{"compound": "AgInSe₃SnTe", "space_group": "P1, no. 1", "method": "MACE-MPA-0+D3(BJ) (machine-learned potential)", "volume [Å³/atom]": 29.0}
{"compound": "AlCl₆LiTl₂", "space_group": "Fm-3m, no. 225", "method": "SevenNet-0 (machine-learned potential)", "bulk modulus [GPa]": 26}
{"compound": "ZrIn3", "space_group": "I4/mmm", "system": "+1.2% biaxial strain in the (001) plane", "method": "PET-MAD-S 1.6 (machine-learned potential)", "remark": "without LO-TO splitting", "top optical phonon [cm-1]": 175}
{"compound": "SrAg5", "space_group": "F-43m", "system": "at 0.5 GPa", "method": "HISS", "computed band gap [eV]": 0.00}
{"compound": "lithium indium sulfide", "space_group": "I4₁/amd, no. 141", "method": "PBEsol", "remark": "doubtful", "hole mass (harmonic mean over directions) [m_e]": 0.651}
{"compound": "Mn₃MoRu₂", "space_group": "P4/mmm, no. 123", "method": "TM", "remark": "doubtful", "computed band gap [eV]": 0.00}
{"compound": "NbO₈Sc₂Ta", "space_group": "P2, no. 3", "method": "r2SCAN+D3(BJ)", "mean electronic relative permittivity": 4.827, "long-wavelength refractive index (mean over directions)": 2.197}
{"compound": "CdS₅SeZn₅", "space_group": "P3m1, no. 156", "method": "PBEsol", "energy of formation [eV/atom]": -0.75}
{"compound": "Ba2RuH6", "space_group": "Fm-3m", "method": "WC", "hole mass (harmonic mean over directions) [m_e]": 4.740}
{"compound": "AgInGa4Te3SSe4", "space_group": "Cm", "method": "mTASK", "hole mass (harmonic mean over directions) [m_e]": 0.782}
{"compound": "MgTaAu2", "space_group": "I4/mmm", "system": "on the lattice of MgTaIr2", "method": "r2SCAN", "resistivity from phonons at 300 K (in the basal plane) [μΩ cm]": 20.77, "resistivity from phonons at 300 K (along c) [μΩ cm]": 33.93, "electron-phonon coupling constant λ": 0.570, "electrons' mean free path at 300 K [nm]": 4.950}
{"compound": "Ag₂CsKO₄", "space_group": "C2, no. 5", "system": "-3% (001) biaxial strain", "method": "HSE06", "computed smallest direct gap [eV]": 3.069}